Computed values

Formula; Symmetry; Case; Functional; Remark; Result
SrAl2Sb2O7; #155; hydrogen interstitial defect, in the growth that favours it most; r2SCAN with HSE06 band edges; further charges may be stable; formation energy for EF in the middle of the band gap 0.86 eV
Bi2MgSe4; #166; -; r2SCAN+rVV10; -; "area-normalized exfoliation energy 18.2 meV/Å²; energy of exfoliation 37 meV atom⁻¹; single-layer ionisation potential 5.96 eV"
AgCuAl2Te4; I-4; Mg on Cu's site; HSE06 hybrid DFT; -; "trap level Et − Ev (1+/1-) 1.91 eV; trap depth Ec − Et (1+/1-) 0.21 eV"
HfZr3Ru4(10-11) surface; #166; terminated by half a plane of Hf, with Ru beneath; r2SCAN meta-GGA; -; γ_surf 2.6 J/m2